Formula  Case  Method  Remark  Result
the gas-phase insertion SiBr4 + GeH2 → GeH2BrSiBr3  -  transition-state theory with Eckart tunneling on PBE0-D3(BJ)//ωB97X-D3(BJ)  the same calculation in ωB97M-V missed its lab check on rates; overstated, as the saddle lies below the reactants; may be far slower at low pressure  log10(k∞/cm³ molecule⁻¹ s⁻¹) at 100 °C -11.5; log10(k∞/cm³ molecule⁻¹ s⁻¹) at 200 °C -12.0; log10(k∞/cm³ molecule⁻¹ s⁻¹) at 300 °C -12.2; log10(k∞/cm³ molecule⁻¹ s⁻¹) at 400 °C -12.4
protolytic cleavage of a ligand from NbF5 by CH3C(O)OH yielding Nb(CH3C(O)O)F4 and HF in the gas phase  -  transition-state theory with Eckart tunneling on ωB97M-V//ωB97X-D3(BJ)  this method missed its lab check on rates; overstated, as the saddle lies below the reactants  log10(k∞/cm³ molecule⁻¹ s⁻¹) at 100 °C -13.9; log10(k∞/cm³ molecule⁻¹ s⁻¹) at 200 °C -14.1; log10(k∞/cm³ molecule⁻¹ s⁻¹) at 300 °C -14.2; log10(k∞/cm³ molecule⁻¹ s⁻¹) at 400 °C -14.3
oxidative addition CuI(g) + H2O(g) → CuH(OH)I(g)  -  transition-state theory with Eckart tunneling on PW6B95-D3(BJ)//ωB97X-D3(BJ)  the same calculation in ωB97M-V missed its lab check on rates; part of the path wasn't followed, so the barrier may be higher; needs a change of spin, so may be far slower; may be far slower at low pressure; a path in another spin may be far faster  log10 k (k in cm³ molecule⁻¹ s⁻¹, 100 °C, triplet path, high-pressure limit) -51.5; log10 k (k in cm³ molecule⁻¹ s⁻¹, 200 °C, triplet path, high-pressure limit) -43.0; log10 k (k in cm³ molecule⁻¹ s⁻¹, 300 °C, triplet path, high-pressure limit) -37.5; log10 k (k in cm³ molecule⁻¹ s⁻¹, 400 °C, triplet path, high-pressure limit) -33.6
gas-phase abstraction Co(Me-amd)2 + H → Co(CH3NC(CH3)NCH2)(Me-amd) + H2  Me-amd: N,N'-dimethylacetamidinate  transition-state theory with Eckart tunneling on PW6B95-D3(BJ)//ωB97X-D3(BJ)  not checked against measurements; spin-contaminated; part of the path wasn't followed, so the barrier may be higher; overstated, as the saddle lies below the reactants  log10(k∞/cm³ molecule⁻¹ s⁻¹) at 100 °C -9.2; log10(k∞/cm³ molecule⁻¹ s⁻¹) at 200 °C -9.6; log10(k∞/cm³ molecule⁻¹ s⁻¹) at 300 °C -9.9; log10(k∞/cm³ molecule⁻¹ s⁻¹) at 400 °C -10.2
reaction WOF4 + (CH3)2NNH2 → WO(CH3N(CH3)NH)F3 + HF in the gas phase  -  transition-state theory with Eckart tunneling on ωB97M-V//ωB97X-D3(BJ)  this method missed its lab check on rates; overstated, as the saddle lies below the reactants  log10(k∞/cm³ molecule⁻¹ s⁻¹) at 100 °C -14.1; log10(k∞/cm³ molecule⁻¹ s⁻¹) at 200 °C -14.4; log10(k∞/cm³ molecule⁻¹ s⁻¹) at 300 °C -14.6; log10(k∞/cm³ molecule⁻¹ s⁻¹) at 400 °C -14.6
the gas-phase protolysis InCp + HI → InI + CpH  -  transition-state theory with Eckart tunneling on PBE0-D3(BJ)//ωB97X-D3(BJ)  the same calculation in ωB97M-V missed its lab check on rates  log10(k∞/cm³ molecule⁻¹ s⁻¹) at 100 °C -15.4; log10(k∞/cm³ molecule⁻¹ s⁻¹) at 200 °C -14.9; log10(k∞/cm³ molecule⁻¹ s⁻¹) at 300 °C -14.5; log10(k∞/cm³ molecule⁻¹ s⁻¹) at 400 °C -14.2
vapour-phase ligand metathesis Ru(CH2CHCH2)2(1,5-C8H12) + Al(CH3)3 → Ru(CH2CHCH2)(CH3)(1,5-C8H12) + Al(CH2CHCH2)(CH3)2  cod: 1,5-cyclooctadiene  transition-state theory with Eckart tunneling on r2SCAN-D4//ωB97X-D3(BJ)  not checked against measurements; part of the path wasn't followed, so the barrier may be higher  log10(k∞/cm³ molecule⁻¹ s⁻¹) at 100 °C -31.8; log10(k∞/cm³ molecule⁻¹ s⁻¹) at 200 °C -28.4; log10(k∞/cm³ molecule⁻¹ s⁻¹) at 300 °C -26.2; log10(k∞/cm³ molecule⁻¹ s⁻¹) at 400 °C -24.6
gas-phase abstraction Co(tmeda)Cl2 + OH → Co(CH3N(CH2)CH2CH2N(CH3)CH3)Cl2 + H2O  tmeda: tetramethylethylenediamine  transition-state theory with Eckart tunneling on ωB97M-V//ωB97X-D3(BJ)  not checked against measurements; spin-contaminated; a far lower saddle may exist; overstated, as the saddle lies below the reactants  log10(k∞/cm³ molecule⁻¹ s⁻¹) at 100 °C -10.4; log10(k∞/cm³ molecule⁻¹ s⁻¹) at 200 °C -11.1; log10(k∞/cm³ molecule⁻¹ s⁻¹) at 300 °C -11.5; log10(k∞/cm³ molecule⁻¹ s⁻¹) at 400 °C -11.8
ligand redistribution WOF4(g) + SiH(CH3)3(g) → WH(O)F3(g) + SiF(CH3)3(g)  -  transition-state theory with Eckart tunneling on PBE0-D3(BJ)//ωB97X-D3(BJ)  not checked against measurements  log10(k∞/cm³ molecule⁻¹ s⁻¹) at 100 °C -23.1; log10(k∞/cm³ molecule⁻¹ s⁻¹) at 200 °C -21.3; log10(k∞/cm³ molecule⁻¹ s⁻¹) at 300 °C -20.2; log10(k∞/cm³ molecule⁻¹ s⁻¹) at 400 °C -19.4
gas-phase protolysis InCp + CH3C(O)OH → In(CH3C(O)O) + CpH  -  transition-state theory with Eckart tunneling on CCSD(T)//ωB97X-D3(BJ)  the same calculation in ωB97M-V missed its lab check on rates; its basis overbinds saddles with such heavy atoms, so the barrier is probably too low  log10(k∞/cm³ molecule⁻¹ s⁻¹) at 100 °C -21.6; log10(k∞/cm³ molecule⁻¹ s⁻¹) at 200 °C -20.1; log10(k∞/cm³ molecule⁻¹ s⁻¹) at 300 °C -19.1; log10(k∞/cm³ molecule⁻¹ s⁻¹) at 400 °C -18.4
the gas-phase abstraction Pt(MeCp)(CH3)3 + O → Pt(MeCp)(CH2)(CH3)2 + OH  -  transition-state theory with Eckart tunneling on ωB97M-V//ωB97X-D3(BJ)  not checked against measurements  log10(k∞/cm³ molecule⁻¹ s⁻¹) at 100 °C -12.7; log10(k∞/cm³ molecule⁻¹ s⁻¹) at 200 °C -12.6; log10(k∞/cm³ molecule⁻¹ s⁻¹) at 300 °C -12.5; log10(k∞/cm³ molecule⁻¹ s⁻¹) at 400 °C -12.4
oxidative addition RhCl(CO)2(g) + HF(g) → RhHClF(CO)2(g)  -  transition-state theory with Eckart tunneling on r2SCAN-D4//ωB97X-D3(BJ)  the same calculation in ωB97M-V missed its lab check on rates; may be far slower at low pressure  log10(k∞/cm³ molecule⁻¹ s⁻¹) at 100 °C -17.2; log10(k∞/cm³ molecule⁻¹ s⁻¹) at 200 °C -16.3; log10(k∞/cm³ molecule⁻¹ s⁻¹) at 300 °C -15.7; log10(k∞/cm³ molecule⁻¹ s⁻¹) at 400 °C -15.2